With transition-state theory on HSE06-D3(BJ)//r2SCAN+rVV10, we obtain for the reaction Ru(C6H6)(chd·H)* + H2 → RuH(C6H6)* + chd·H2 on amorphous HfO2 (6.7 OH per nm²) after chemisorption of Ru(C6H6)(chd) as O-Ru(C6H6)(chd·H)* at O-H* sites, with no ligand released (1.19 nm² slab cell, gas phase at 10 Pa) (remark: not checked against measurements; a lower path may exist; one patch of a glass that a learned potential made; other bonds change too) an Arrhenius activation energy referenced to the adsorbed state at 250 °C of 0.65 eV, a log10 of the forward rate constant from the adsorbed state (s⁻¹) at 250 °C of 4.9, a log kb (base 10, backward reaction, s⁻¹) at 250 °C of 9.6 and a log10 of the reactive uptake coefficient at 250 °C of -7.3.